- MgZnSi2O6 [P3m1]: DFT-PBEsol strong-absorption onset (α = 10 μm⁻¹) 3.529 eV, reflectivity R(λ = 589 nm) 12.89 %, index of refraction at 589 nm 2.120, extinction coefficient at 589 nm 0.029, index of refraction at 193 nm 2.068, extinction coefficient at 193 nm 0.446
- Pb$_{5}$S$_{3}$SnTe$_{3}$ [P3m1, No. 156]: r²SCANh strong-absorption onset (α = 10 μm⁻¹) 1.708 eV, reflectivity R(λ = 589 nm) 53.56 %, index of refraction at 589 nm 6.101, extinction coefficient at 589 nm 1.458, index of refraction at 193 nm 1.034, extinction coefficient at 193 nm 1.626
- xenon (Xe) [Im-3m, No. 229], under 0.5 GPa: HISS strong-absorption onset (α = 10 μm⁻¹) 8.546 eV, reflectivity R(λ = 589 nm) 4.820 %, index of refraction at 589 nm 1.563, extinction coefficient at 589 nm 0.000, index of refraction at 193 nm 1.748, extinction coefficient at 193 nm 0.000; vs expt.: Xe (solid, Fm-3m) at ambient pressure: refractive index 1.49 (40 K)
- NaGaTe2 [P-4m2], +1% biaxial strain in the (001) plane: PBE0 strong-absorption onset (α = 10 μm⁻¹) 3.443 eV, reflectivity R(λ = 589 nm) 19.20 %, index of refraction at 589 nm 2.555, extinction coefficient at 589 nm 0.104, index of refraction at 193 nm 2.448, extinction coefficient at 193 nm 1.613
- BaF$_{6}$S [C2, No. 5]: DFT-HSE06 strong-absorption onset (α = 10 μm⁻¹) 6.050 eV, reflectivity R(λ = 589 nm) 5.329 %, index of refraction at 589 nm 1.600, extinction coefficient at 589 nm 0.000, index of refraction at 193 nm 1.554, extinction coefficient at 193 nm 1.090
- selenium trioxide (SeO$_{3}$) [P-42$_{1}$c, No. 114]: DFT-r2SCAN strong-absorption onset (α = 10 μm⁻¹) 3.912 eV, reflectivity R(λ = 589 nm) 11.19 %, index of refraction at 589 nm 2.005, extinction coefficient at 589 nm 0.000, index of refraction at 193 nm 1.974, extinction coefficient at 193 nm 0.366
- copper(I) cyanide (CuCN) [P6mm, No. 183]: r²SCAN+D3(BJ) (remark: doubtful: it relaxed to a cell whose proportions differ from the given one's by over 8%) strong-absorption onset (α = 10 μm⁻¹) 2.067 eV, reflectivity R(λ = 589 nm) 22.90 %, index of refraction at 589 nm 2.735, extinction coefficient at 589 nm 0.490, index of refraction at 193 nm 1.813, extinction coefficient at 193 nm 0.882; vs expt.: CuCN (orthorhombic, C2221): refractive index 2.07 (at 589 nm, greatest principal value)
- Cl$_{2}$HgO$_{2}$Pb$_{2}$ [C2/m, No. 12], +2.4% biaxial strain parallel to (010): r²SCAN+rVV10 strong-absorption onset (α = 10 μm⁻¹) 3.512 eV, reflectivity R(λ = 589 nm) 16.65 %, index of refraction at 589 nm 2.379, extinction coefficient at 589 nm 0.000, index of refraction at 193 nm 2.158, extinction coefficient at 193 nm 1.276
- Lu2O3 [Cmcm], -3% biaxial strain in the (010) plane, other dimensions held: DFT-HSE06 strong-absorption onset (α = 10 μm⁻¹) 5.288 eV, reflectivity R(λ = 589 nm) 11.91 %, index of refraction at 589 nm 2.054, extinction coefficient at 589 nm 0.000, index of refraction at 193 nm 2.408, extinction coefficient at 193 nm 0.248; vs expt.: unstrained Lu2O3 (C, Ia-3): refractive index 1.927 (at 589 nm)
- Ga4Al2N5P [Cm], at 4 GPa: DFT-r2SCAN strong-absorption onset (α = 10 μm⁻¹) 3.854 eV, reflectivity R(λ = 589 nm) 19.68 %, index of refraction at 589 nm 2.594, extinction coefficient at 589 nm 0.031, index of refraction at 193 nm 2.860, extinction coefficient at 193 nm 1.486
- phosphorus trifluoride (PF$_{3}$) [Ama2, No. 40]: evGW@r²SCAN strong-absorption onset (α = 10 μm⁻¹) 11.64 eV, reflectivity R(λ = 589 nm) 2.021 %, index of refraction at 589 nm 1.331, extinction coefficient at 589 nm 0.000, index of refraction at 193 nm 1.378, extinction coefficient at 193 nm 0.000
- O$_{6}$TeW [R-3, No. 148]: evGW0@r²SCAN strong-absorption onset (α = 10 μm⁻¹) 4.523 eV, reflectivity R(λ = 589 nm) 14.82 %, index of refraction at 589 nm 2.252, extinction coefficient at 589 nm 0.000, index of refraction at 193 nm 1.554, extinction coefficient at 193 nm 1.622
- GePb$_{4}$S$_{5}$ [I4, No. 79], (001) biaxial strain, ε$_{∥}$ = -2.4%, ε$_{⊥}$ = 0: DFT-r2SCAN strong-absorption onset (α = 10 μm⁻¹) 1.648 eV, reflectivity R(λ = 589 nm) 45.35 %, index of refraction at 589 nm 4.821, extinction coefficient at 589 nm 1.184, index of refraction at 193 nm 1.075, extinction coefficient at 193 nm 1.880
- In3Ga2AsSb4 [Imm2]: mTASK strong-absorption onset (α = 10 μm⁻¹) 1.798 eV, reflectivity R(λ = 589 nm) 36.65 %, index of refraction at 589 nm 3.833, extinction coefficient at 589 nm 0.920, index of refraction at 193 nm 1.277, extinction coefficient at 193 nm 2.458
- Y2ZnSnO6 [C2/m], at 5 GPa: DFT-PBEsol strong-absorption onset (α = 10 μm⁻¹) 4.508 eV, reflectivity R(λ = 589 nm) 14.51 %, index of refraction at 589 nm 2.231, extinction coefficient at 589 nm 0.000, index of refraction at 193 nm 2.728, extinction coefficient at 193 nm 1.026
- BeMg2SeTe2 [Imm2], -2.4% biaxial strain in the (010) plane: DFT-PBEsol strong-absorption onset (α = 10 μm⁻¹) 3.438 eV, reflectivity R(λ = 589 nm) 23.28 %, index of refraction at 589 nm 2.864, extinction coefficient at 589 nm 0.037, index of refraction at 193 nm 1.650, extinction coefficient at 193 nm 2.432